Formula & Case & Method & Remark & Result \\
\hline
α-cristobalite SiO$_{2}$(101) slab terminated with F at an areal density of 4.9 nm⁻² & etch step (*O)3SiF + FNO(g) → (*O)2SiF2 + *ONO (FNO breaking the Si-O back bond), in-plane cell area of 1.63 nm² & HSE06-D3(BJ)//r2SCAN+rVV10 & r2SCAN+rVV10 missed its lab check on barriers; a lower path may exist & activation energy E$_{a}$ with respect to the adsorbed reactant state 0.71 eV; E$_{TS}$ (relative to separated reactants) 0.53 eV; reverse barrier 0.09 eV; ΔE‡_overall (maximum of E$_{j}$ − E$_{i}$ with state j after state i) 0.71 eV \\
mono-H-terminated Si(100)-(2×1) (one H bonded to each dimer atom) & etch step (*Ge)2(*GeH)SiF + HF(g) + H2O(g) → (*Ge)(*GeH)SiF2 + *GeH + H2O(g) (HF breaking the Si-Ge back bond, with H2O as the proton's relay; Ge in place of three of the site's Si neighbours), cell area 1.18 nm² & RPBE//r2SCAN+rVV10 & r2SCAN+rVV10 missed its lab check on barriers; a higher saddle may lie on the way; the saddle covers only a later part of the step & energy barrier from the adsorbed state 1.14 eV; E$_{TS}$ relative to the separated reactants 1.11 eV \\